{"formula": "SrO-terminated, hydroxylated and reconstructed tetragonal SrTiO3(001) surface with two-Sr-bridging OH and lattice OH, after uptake of 6.6 HCl per nm²", "case": "1.21 nm² supercell", "xc": "r2SCAN+rVV10", "remark": "a rebuilt layer, which a real surface needn't reach; from a provisional projection", "ICOHP before modification, averaged over the intact back bonds between Sr and lifted surface O bound to 1 added H [eV]": -1.07, "mean ICOHP of unbroken O–Sr backbonds after surface modification (lifted surface O bound to 1 added H) [eV]": -1.10}